low-density a-InGaZnO₄ model with ρ = 5.24 g·cm⁻³, O atom (neighbours Ga at 1.82 Å (which has 4 O), Zn at 2.01 Å (4 O), Zn at 2.01 Å (4 O), Zn at 2.09 Å (4 O)), quenched structure 4, no defects, broadening of 1 eV, energy axis shifted so the ZnO peak matches experiment by r2SCAN with half a core hole (remark: such values missed their lab check; a learned potential made the glass) => X-ray absorption onset E_onset at the O K edge (0.25 Mb criterion) 532.42 eV, E_centroid (O K-edge XAS, 528–548 eV) 538.97 eV, position of the only O K-edge absorption peak 536.7 eV